Computed values

r²SCAN gives MgNi5Al4 in P4/mmm a C$_{abs}$/V of a small sphere in water (400–700 nm) of 22 μm²/μm³ and a C$_{abs}$/V of a small sphere in water (700–1350 nm) of 7.9 μm²/μm³.
r²SCAN gives HfCrN in No. 129 a C$_{abs}$/V of a small sphere in water (400–700 nm) of 14 μm²/μm³ and a C$_{abs}$/V of a small sphere in water (700–1350 nm) of 6.5 μm²/μm³.
r²SCAN gives Zr$_{3}$Hf$_{2}$ScN$_{6}$ in No. 12 a C$_{abs}$/V of a small sphere in water (400–700 nm) of 63 μm²/μm³ and a C$_{abs}$/V of a small sphere in water (700–1350 nm) of 1.2 μm²/μm³.
r²SCAN predicts that Al$_{8}$Ni$_{4}$Zr in No. 139 has a C$_{abs}$/V of a small sphere in water (400–700 nm) of 15 μm²/μm³ and a C$_{abs}$/V of a small sphere in water (700–1350 nm) of 5.5 μm²/μm³.
r²SCAN predicts that Ga$_{2}$Zn$_{2}$ScLa in No. 164 has a C$_{abs}$/V of a small sphere in water (400–700 nm) of 15 μm²/μm³ and a C$_{abs}$/V of a small sphere in water (700–1350 nm) of 6.7 μm²/μm³.
r²SCAN predicts that Ni$_{2}$TiMg in No. 123 has a C$_{abs}$/V of a small sphere in water (400–700 nm) of 13 μm²/μm³ and a C$_{abs}$/V of a small sphere in water (700–1350 nm) of 8.4 μm²/μm³.
r²SCAN predicts that Pd15Cu4In in P4/mmm has a C$_{abs}$/V of a small sphere in water (400–700 nm) of 18 μm²/μm³ and a C$_{abs}$/V of a small sphere in water (700–1350 nm) of 3.8 μm²/μm³.
r²SCAN predicts that Sc3ZrAl8 in R3m has a C$_{abs}$/V of a small sphere in water (400–700 nm) of 13 μm²/μm³ and a C$_{abs}$/V of a small sphere in water (700–1350 nm) of 3.4 μm²/μm³.